Calculations on ThCr2Si2-type BaPd2As2 [I4/mmm] with r²SCAN yield a formation energy of -0.83 eV atom⁻¹.

Calculations on smithsonite (zinc carbonate) [R3̄c] with r²SCAN yield a magnetization M of 0.00 μ_B/atom.

With PBEsol, we obtain for F (CN = 3) in HfO₂ (t = 4.6 nm) on a SiO₂ IL (tIL = 1.6 nm, dipole = +0.4 V) an equivalent oxide thickness (EOT) of 2.64 nm.

Calculations on Sr3YGaO6 [R-3c] with the learned potential PET-MAD, at its own relaxed structure and not DFT's yield a mean atomic volume of the MLFF-optimized structure of 14.19 Å^3/atom, a MLIP formation energy (MLIP-relaxed structures) of -3.027 eV atom⁻¹ and an energy relative to competing phases from a machine-learning potential at its own optimized geometries of 20 meV atom⁻¹.

Calculations on ISW [F4̄3m] with HSE06+D3 yield a computed bandgap of 2.14 eV.

With PBEsol, we obtain for {Lu₆Y₆}[Al₄Mg₂Sc₂](Al₆Ga₄Si₂)O₄₈ (dopant: Ce) a unit-cell parameter of the host of 12.060 Å.

With HSE06, we obtain for Hf₂N₂Te [I4/mmm] a computed lowest direct bandgap of 1.82 eV.

With r²SCAN+rVV10, we obtain for SrSnO₃ (strontium stannate) [Imma] a magnetization M of 0.00 μ_B/atom.